Simulation summary

| crystal | functional | remark | closest Al(ads)–Ru(surf) contact [Å] | nearest-neighbour distance from adsorbate Al to surface Al [Å] | closest N(ads)–Ru(surf) contact [Å] | closest C(ads)–Ru(surf) contact [Å] | Al–N bond length in the adsorbate [Å] | C–N bond length in the adsorbate [Å] |
|---|---|---|---|---|---|---|---|---|
| Al(N(CH₃)₂)2Cp adsorbed on the Al/Ru-terminated RuAl(110) surface | rev-vdW-DF2 | an adsorbate's ring lies on the surface, and has nearly left its metal | 2.62 | 2.63 | 2.28 | 2.23 | 1.90 | 1.47 |